the (21-34) twin boundary in hcp Hf
functional: RPBE
remark: not checked against measurements
work of separation: 2.78 J/m²

the (10-16)[1-210] symmetric tilt grain boundary in hcp Ti
functional: RPBE
remark: not checked against measurements
work of separation: 3.01 J/m²